Calculated properties

* AlAgS2 (P3m1): LDA lowest q = 0 optical phonon frequency ν_opt (minus sign if imaginary) 55.22 cm⁻¹
* K3Cs2ClI4 (Immm): PBEsol volume per atom 45.9 Å³ per atom
* CaSiO2S (P4mm): rMS-RPBEl (remark: doubtful) reciprocal of the direction-averaged inverse hole effective mass 1.186 m₀
* In4BiSb3 (I4mm): PBEsol (remark: doubtful: it relaxed to a cell whose proportions differ from the given one's by over 8%) volume per atom 28.0 Å³ per atom
* AlZnAgSe3 (P1): r²SCAN+D3(BJ)-ATM volume per atom 23.7 Å³ per atom
* AlTe (Fm-3m), [001] axis strained uniaxially by -1.5%: vdW-DF-C09 DOS near EF (about ±0.2 eV) 0.447 states/eV per atom, avg. Fermi velocity vF 9.593 10⁵ m/s, strain energy per atom 2.053 meV atom⁻¹, uniaxial stress (+ tensile, − compressive) -1.783 GPa
* Cs2Na2Mg4As3P (I4mm): LDA calculated direct band gap 0.730 eV
* BiIn2SbS6 (Pmn21), (100)-plane biaxial strain: -0.75%: PBEsol calculated Eg 1.23 eV
* Mg2CdZnO4 (Cm): r²SCAN+D3(BJ)-ATM εs 7.5
* NbBiO4 (P2/c): TASK reciprocal of the direction-averaged inverse hole effective mass 0.865 m₀
* HfSnSi2O8 (Cmm2): mTASK CBM effective mass 0.43 m₀
* anatase TiO2: r²SCAN arithmetic mean of the Voigt and Reuss shear moduli 63.27 GPa, E_Hill 171.4 GPa, elastic stiffness constant C11 370.1 GPa, elastic stiffness constant C12 150.2 GPa, elastic stiffness constant C13 150.0 GPa, elastic stiffness constant C33 207.8 GPa [experiment: TiO2 (phase not stated): shear modulus 113 GPa (polycrystal, 298 K), Young's modulus 290 GPa (ceramic)]
* PbHgSe (P3m1): optPBE-vdW (remark: doubtful: it relaxed to a cell whose proportions differ from the given one's by over 8%) E_f -0.30 eV per atom
* Rb3AgTe (P63/m): r²SCAN volume per atom 44.0 Å³ per atom
* Ba2RuAlO6 (Fm-3m), +1.5% shear strain between [110] and [001]: PBEsol (remark: not the ground state) magnetic moment 0.28 Bohr magnetons per atom
* 27R-SiC, [0001] axis strained uniaxially by -1%: PBEsol strain energy per atom 1.742 meV atom⁻¹, uniaxial stress (+ tensile, − compressive) -5.420 GPa
* ordered BeTe0.25S0.75 (Pm): rVV10 CBM effective mass 0.49 m₀
* Zn2Mg2BeTe5 (R3m), [1-100] axis strained uniaxially by -2.4%: DSH calculated Eg 3.02 eV
* MoW2Si6 (Fmmm): r²SCAN electron-phonon coupling strength λ 0.085, average distance an electron travels between collisions at 300 K 45.65 nm
* Ta3ZnB8 (P6/mmm), constrained to the MgTa3B8 lattice: r²SCAN calculated Eg 0.00 eV
* ordered In0.8Ga0.2Sb (Imm2), under biaxial strain of +2.4% in the (001) plane, other dimensions fixed: r²SCAN ⟨dNN⟩ 2.811 Å, distance from antimony to the closest atom in its first coordination shell 2.708 Å, longest Sb bond length in the first coordination shell 2.887 Å
* A15 AlMo3: r²SCAN ρ 8.618 g cm⁻³, ⟨dNN⟩ 2.548 Å, unit-cell parameter a 4.950 Å, Al–neighbour distance averaged over the 12 closest atoms 2.767 Å [experiment: density 8.2 g/cm³, a = 4.95 Å (A15)]
* ZrGeO4 (Cmmm), (010)-plane biaxial strain: +0.8%: DD-r²SCANH calculated Eg 3.71 eV
* NbHfF6 (Fm-3m): r²SCAN (remark: doubtful: a missing or small moment may come from starting with too little spin, or none) E_f -3.16 eV per atom